DFT results

Task: estimate the DFT-r2SCAN result for Ni4TiHf2Si4 (Immm).
Answer: mean interband ε2 from 800 to 2500 nm 34

Q: What does DFT-r2SCAN give for ZnNiSc2C (P4/mmm)?
A: The mean interband ε2 from 800 to 2500 nm is 20.

Q: What does DFT-r2SCAN give for Pd7MgSi2 (I4/mmm)?
A: The mean interband ε2 from 800 to 2500 nm is 45.

Q: What does DFT-r2SCAN give for V2MoZn (P4/mmm)?
A: The mean interband ε2 from 800 to 2500 nm is 46.

Q: What does DFT-r2SCAN give for Au2PtSr2 (C2/m)?
A: The mean interband ε2 from 800 to 2500 nm is 19.

Task: estimate the DFT-r2SCAN result for IrRhSrB2 (I-4m2).
Answer: mean interband ε2 from 800 to 2500 nm 24

Task: estimate the r²SCAN+rVV10 result for Sr4AlSb4 (P42/nmc).
Answer: mean interband ε2 from 800 to 2500 nm 5.3

Task: estimate the DFT-r2SCAN result for Sn4AlPt3La2 (P-4m2).
Answer: mean interband ε2 from 800 to 2500 nm 23

Q: What does DFT-r2SCAN give for NiCoTi2 (P4/mmm)?
A: The mean interband ε2 from 800 to 2500 nm is 31.

Q: What does DFT-r2SCAN give for Rh3HfGe2 (P63/mmc)?
A: The mean interband ε2 from 800 to 2500 nm is 26.

Task: estimate the DFT-r2SCAN result for LaYNi2Si4 (Amm2).
Answer: mean interband ε2 from 800 to 2500 nm 21

Task: estimate the DFT-r2SCAN result for Rh5ScY4 (P4/mmm).
Answer: mean interband ε2 from 800 to 2500 nm 33

Task: estimate the DFT-r2SCAN result for Sn4Ir7B3 (P63/m).
Answer: mean interband ε2 from 800 to 2500 nm 36

Task: estimate the DFT-r2SCAN result for SnInNi4Ba2 (P-3m1).
Answer: mean interband ε2 from 800 to 2500 nm 14

Q: What does DFT-r2SCAN give for Cr2ThSi2 (I4/mmm)?
A: The mean interband ε2 from 800 to 2500 nm is 15.

Task: estimate the DFT-r2SCAN result for β-V3S.
Answer: mean interband ε2 from 800 to 2500 nm 59

Q: What does DFT-r2SCAN give for ordered TaW1.5Mo0.5 (Cmmm)?
A: The mean interband ε2 from 800 to 2500 nm is 32.

Task: estimate the DFT-r2SCAN result for Bi2VTi4 (I4/mcm).
Answer: mean interband ε2 from 800 to 2500 nm 28

Q: What does DFT-r2SCAN give for GaIrV2 (Immm)?
A: The mean interband ε2 from 800 to 2500 nm is 37.

Q: What does DFT-r2SCAN give for In5Sb (P-62m)?
A: The mean interband ε2 from 800 to 2500 nm is 78.

Q: What does DFT-r2SCAN give for Ga4Nb2La (I4/mmm)?
A: The mean interband ε2 from 800 to 2500 nm is 30.

Q: What does DFT-r2SCAN give for AgYbCaSi3 (Fmmm)?
A: The mean interband ε2 from 800 to 2500 nm is 18.

Q: What does DFT-r2SCAN give for AlFe4Ti3 (P4/mmm)?
A: The mean interband ε2 from 800 to 2500 nm is 14.

Task: estimate the DFT-r2SCAN result for In2MgBa2 (C2/m).
Answer: mean interband ε2 from 800 to 2500 nm 24

Q: What does DFT-r2SCAN give for IrY2Ge2 (C2/m)?
A: The mean interband ε2 from 800 to 2500 nm is 24.

Task: estimate the DFT-r2SCAN result for ScRhAgAu (Pmmm).
Answer: mean interband ε2 from 800 to 2500 nm 25

Q: What does DFT-r2SCAN give for Tl3CdK2 (Cm)?
A: The mean interband ε2 from 800 to 2500 nm is 24.

Q: What does DFT-r2SCAN give for Al3IrZr2 (P63/mmc)?
A: The mean interband ε2 from 800 to 2500 nm is 28.

Q: What does DFT-r2SCAN give for Zn2Ru4ZrGe (P4/mmm)?
A: The mean interband ε2 from 800 to 2500 nm is 36.

Q: What does DFT-r2SCAN give for Ni2LaCaP2 (P-3m1)?
A: The mean interband ε2 from 800 to 2500 nm is 19.

Task: estimate the r²SCAN+rVV10 result for NiSe2Br (C2/m).
Answer: mean interband ε2 from 800 to 2500 nm 16

Q: What does DFT-r2SCAN give for Nb5GaSn2 (I4/mcm)?
A: The mean interband ε2 from 800 to 2500 nm is 40.